In2AlN3 (Imm2), neutral H interstitial, 30-atom cell, from the pure elements
functional: PET-OMAD-S (machine-learned potential)
formation energy: 0.57 eV

ordered Ni3Ge0.5Si0.5 (P4/mmm), neutral point defect V_{Ge}, relative to the pure elements, supercell of 32 atoms
functional: PET-OMat-S (machine-learned potential)
formation energy: 2.88 eV